DFT results

At the DFT (PBEsol) level, PdNiAs in No. 189 shows a V/N of 13.5 Å³/atom.

According to DFT (PBEsol), AgPSe in No. 62 has a V/N of 22.0 Å³/atom.

According to MACE-MPA-0 (machine-learned potential), CoPdP in No. 129 has a V/N of 12.7 Å³/atom.

At the HSE06 hybrid DFT level, CsZnP in No. 194 shows a V/N of 28.7 Å³/atom.